crystal & symmetry & case & functional & average C$_{abs}$/V of a small sphere in water (λ = 400–700 nm) [μm² per μm³] & average C$_{abs}$/V of a small sphere in water (λ = 700–1350 nm) [μm² per μm³] & imaginary part of the interband dielectric function averaged over 800–2500 nm \\
\hline
Ni$_{7}$Ti$_{6}$ & I4/mmm & wavelength: 633, thickness: 10 & DFT-r2SCAN & 10.0 & 7.9 & 41.2 \\
InCa$_{2}$N & Cmcm & wavelength: 633, thickness: 10 & DFT-PBEsol & 21.5 & 5.7 & 18.3 \\